the reaction H2O2* → 2 OH* on Ir(111) precovered with 1.9 (EtCp) per nm² (1.61 nm² cell) was studied in RPBE//rev-vdW-DF2 (remark: any barrier to entering the layer is left out), where its energy of the transition state relative to the gas-phase reactant equals 0.23 eV. Within rev-vdW-DF2, the reaction Ti(CH3CH(CH3)O)4* → Ti(CH3CH(CH3)O)3(CH3C(CH3)O)* + H* on Si-terminated C54-TiSi2(111) precovered with 17.6 Ti per nm² (surface cell area 1.82 nm²) (remark: this method missed its lab check on clean surfaces' barriers; the surface itself rearranges; only an estimate, as no saddle converged) is found to have an energy of the transition state relative to the gas-phase reactant of -4.96 eV and an energy of the transition state less that on the clean surface, both relative to the gas of -4.19 eV. Within rev-vdW-DF2, the reaction Rh(hfac)(CO)2* → Rh(CO)2* + hfac* on Rh(111) precovered with 11.4 Al per nm² (1.57 nm² cell, hfac: hexafluoroacetylacetonate) (remark: this method missed its lab check on clean surfaces' barriers; the layer has a lower arrangement that the search missed; the surface itself rearranges; the search may have missed a lower arrangement of the layer) is found to have an energy of the transition state relative to the gas-phase reactant of -4.83 eV. Within rev-vdW-DF2, the reaction MoOCl4* → MoOCl3* + Cl* on Mo(321) precovered with 7.2 Cl per nm² (1.11 nm² cell) (remark: this method missed its lab check on clean surfaces' barriers; the saddle has no imaginary mode on a rigid slab; the layer rearranges into a higher form than its reference, and a lower one may exist; any barrier to entering the layer is left out) is found to have an energy of the transition state relative to the gas-phase reactant of -2.71 eV. Within rev-vdW-DF2, the reaction CoCp2* → Co(cyclo[CCHCHCHCH])(Cp)* + H* on Co/Si-terminated CoSi(100) precovered with 3.8 I per nm² (surface cell area 1.56 nm²) (remark: this method missed its lab check on clean surfaces' barriers; the search may have missed a lower arrangement of the layer; any barrier to entering the layer is left out) is found to have an energy of the transition state relative to the gas-phase reactant of -1.91 eV. Within optB88-vdW//rev-vdW-DF2, the reaction Ru(CH2CHCH2)2(cod)* → Ru(CH2CHCH2)(CH2CCH2)(cod)* + H* on Ru(0001) precovered with 1.9 CH2CHCH2 per nm² (1.59 nm² cell, cod: 1,5-cyclooctadiene) (remark: the same calculation in rev-vdW-DF2 missed its lab check on clean surfaces' barriers; any barrier to entering the layer is left out) is found to have an energy of the transition state relative to the gas-phase reactant of -0.53 eV. the reaction AlH3(N(CH3)3)* → AlH3* + N(CH3)3* on Al-terminated RuAl(100) precovered with 1.9 PF3 per nm² (surface cell area 1.07 nm²) was studied in r2SCAN+rVV10//rev-vdW-DF2 (remark: the same calculation in rev-vdW-DF2 missed its lab check on clean surfaces' barriers; only an estimate, as no saddle converged; a reactant or product has no intact minimum), where its energy of the transition state relative to the gas-phase reactant equals -1.34 eV and its energy of the transition state less that on the clean surface, both relative to the gas equals 0.10 eV. the reaction Al(C2H5)2(hfac)* → Al(C2H5)2* + hfac* on Al/Cu-terminated θ-CuAl2(101) (hfac: hexafluoroacetylacetonate) was studied in RPBE//rev-vdW-DF2 (remark: the path may rise further; only an estimate, as no saddle converged), where its energy of the transition state relative to the gas-phase reactant equals 1.39 eV. the reaction SiH3Cl* → SiH2Cl* + H* on Si-terminated IrSi(011) (axes b < a < c) precovered with 8.9 Cl per nm² (1.57 nm² cell) was studied in RPBE//rev-vdW-DF2 (remark: the saddle has no imaginary mode on a rigid slab; any barrier to entering the layer is left out; DFT didn't follow the whole path), where its energy of the transition state relative to the gas-phase reactant equals 1.77 eV. Within optB88-vdW//rev-vdW-DF2, the Ni(CH2CHCH2)2* → Ni(CH2CHCH2)(CH2CHCH)* + H* reaction on Ni-precovered (22.9 Ni/nm²), Ni-terminated δ-Ni2Si(100) with axes b < a < c (surface cell area 1.05 nm²) (remark: the same calculation in rev-vdW-DF2 missed its lab check on clean surfaces' barriers; the program warned about an electronic state) is found to have an energy of the transition state relative to the gas-phase reactant of -3.08 eV and an energy of the transition state less that on the clean surface, both relative to the gas of -0.98 eV. the reaction Si2H6* → 2 SiH3* on Ni/Si-terminated NiSi(010) (axes b < a < c) was studied in optB88-vdW//rev-vdW-DF2 (remark: the same calculation in rev-vdW-DF2 missed its lab check), where its energy of the transition state relative to the gas-phase reactant equals -0.98 eV. the reaction AlCl3* → AlCl2* + Cl* on Al-terminated γ-TiAl(110) precovered with 8.8 Cl per nm² (1.37 nm² cell) was studied in RPBE//rev-vdW-DF2 (remark: the layer has a lower arrangement that the search missed; the surface itself rearranges; the layer rearranges into a higher form than its reference, and a lower one may exist; the search may have missed a lower arrangement of the layer; may include a further rebuilding of the surface; the layer is metastable; only an estimate, as no saddle converged), where its energy of the transition state relative to the gas-phase reactant equals 2.46 eV and its energy of the transition state less that on the clean surface, both relative to the gas equals 3.44 eV. Within RPBE//rev-vdW-DF2, the reaction Co(iPr-amd)2* → Co(CH3CH(CH3)NC(CH2)NCH(CH3)CH3)(iPr-amd)* + H* on Si-terminated CoSi2(111) precovered with 6.1 H per nm² (1.49 nm² cell, iPr-amd: N,N'-diisopropylacetamidinate) (remark: any barrier to entering the layer is left out; may be bound too weakly, as this method favours another spin) is found to have an energy of the transition state relative to the gas-phase reactant of 2.64 eV.